Calculations on Co2Pt (#139) with DFT (r2SCAN) yield an unscreened Drude plasma frequency ħω_p of 7.07 eV, a smallest principal Drude plasma energy ħω_p of 6.41 eV, a LSPR quality factor −ε′/ε″ (λ = 633 nm) of 0.51, a fraction of incident sunlight absorbed by an opaque specimen of 28 %, a T_vis of a 10 nm film of 17 % and a width of the energy range where the principal components of Re ε differ in sign of 0.00 eV. Calculations on Sn4Se3S2 (C2/m) with r2SCAN+rVV10 yield a centre of gravity of the occupied S 3p states with respect to the Fermi energy of -3.37 eV.